Simulation summary

Compound; Space group; Method; Result
Ra3Pa2O7; I4/mmm; r2SCAN; sizes of spin moments (with spin-orbit coupling, Pa) 0.67 μB
ZnVP2O7; P21/c; r2SCAN+U; elastic constant (C46) -18.5 GPa